Boltzmann equation in PET-OMat, on a structure that the potential relaxed and DFT didn't run on fergusonite NdNbO4, temperature: 300, grain: 20 finished: mean lattice thermal conductivity at 300 K by the Boltzmann equation in a learned potential = 3.69 W/(m K), lattice thermal conductivity in its best direction at 300 K by the Boltzmann equation in a learned potential = 4.13 W/(m K), lattice thermal conductivity in its worst direction at 300 K by the Boltzmann equation in a learned potential = 2.81 W/(m K), ratio of the best direction's lattice thermal conductivity to the worst's at 300 K by the Boltzmann equation in a learned potential = 1.47, mean lattice thermal conductivity with one isotope of each element at 300 K by the Boltzmann equation in a learned potential = 3.70 W/(m K), mean width of the phonons, as a share of their frequency, at 300 K by the Boltzmann equation in a learned potential = 2.68 %
r2SCAN+rVV10 run on monoclinic zirconium nitride Zr7N8 (C2/m) finished: bulk modulus = 241 GPa
r²SCAN run on monoclinic Li2In2SiS6 (Cc) finished: net moment = 0.00 μB/atom
r2SCAN+U run on bavsiite (BaVSi2O7) finished: density = 4.14 g/cm³, energy above competing phases = 10 meV/atom; vs observed: BaVSi2O7 (suzukiite, Ama2): density = 4.03 g/cm³ (from X-ray cell; natural, contains about 3.2% SrO)
r²SCAN run on tetragonal lead praseodymium oxide PbPr2O2 (I4/mmm) finished: shear modulus = 31 GPa, Young's modulus = 78 GPa
r²SCAN run on cubic barium nickel rhenium oxide Ba2NiReO6 (Fm-3m) finished: density = 7.85 g/cm³, energy above competing phases = 31 meV/atom, cohesive energy = 5.64 eV/atom, states at Fermi level = 0.50 per eV per atom
HSE run on SrSm2O4 (Fd-3m), temperature: 600 finished: lattice thermal conductivity along c at 600 K by the Boltzmann equation in HSE06 = 5.59 W/(m K)
r²SCAN run on hexagonal Ca-Au-In compound CaAu2In (P6_3/mmc) finished: volume = 22.2 Å³/atom
r²SCAN run on orthorhombic rubidium magnesium telluride Rb2MgTe2 (Ibam) finished: energy of formation = -1.26 eV/atom
r²SCAN run on rhombohedral Fe-Zn compound Fe4Zn (R-3m), (01-15) facet finished: surface energy = 2.16 J/m2
r2SCAN+rVV10 run on RbNb6Se8 (P-3) finished: density = 6.79 g/cm³, energy above competing phases = -55 meV/atom, cohesive energy = 5.31 eV/atom, states at Fermi level = 0.15 per eV per atom
Boltzmann equation in r2SCAN run on tetragonal sodium iridium oxide Na4IrO4 (I4/m) (remark: without scattering by spins) finished: ratio of the best direction's lattice thermal conductivity to the worst's at 300 K by the Boltzmann equation in r2SCAN = 1.16, lattice thermal conductivity in its worst direction at 300 K by the Boltzmann equation in r2SCAN = 4.16 W/(m K), mean lattice thermal conductivity in r2SCAN at 300 K = 4.6 W/(m K)
r²SCAN run on monoclinic hafnium iron silicide Hf2FeSi2 (C2/m) finished: net moment = 0.00 μB/atom
r2SCAN+U run on monoclinic MnSiO3 (C2/c) finished: bulk modulus = 93 GPa; vs observed: bulk modulus = 88 GPa (clinopyroxene HP-C2/c, high-pressure phase)
HSE run on monoclinic Al2Ge2O7 (C2/c), temperature: 300 finished: lattice thermal conductivity in its best direction at 300 K by the Boltzmann equation in HSE06 = 13.33 W/(m K), mean lattice thermal conductivity with one isotope of each element at 300 K by the Boltzmann equation in HSE06 = 13.07 W/(m K), share of the heat-carrying phonons' scattering that is by four-phonon collisions at 300 K by the Boltzmann equation in HSE06 = 8.4 %, free path beyond which half of the heat is carried at 300 K by the Boltzmann equation in HSE06 = 115.7 nm, lattice thermal conductivity along a at 300 K by the Boltzmann equation in HSE06 = 12.95 W/(m K), lattice thermal conductivity along b at 300 K by the Boltzmann equation in HSE06 = 13.14 W/(m K)
Boltzmann equation in r2SCAN+U run on CaCoF6 (R-3) (remark: without scattering by spins) finished: ratio of the lattice thermal conductivity in r2SCAN+U at 300 K in the best direction to that in the worst = 1.44, lattice thermal conductivity in r2SCAN+U at 300 K in the worst direction = 1.54 W/(m K), mean lattice thermal conductivity at 300 K by the Boltzmann equation in r2SCAN+U = 1.76 W/(m K)